Calculated properties

Compound  Symmetry  Theory  Remark  Formation energy per atom [eV/atom]
rhombohedral In$_2$Al$_2$BN$_5$  R3m  vdW-DF-cx  doubtful: it includes the strain energy of another functional's geometry  -0.67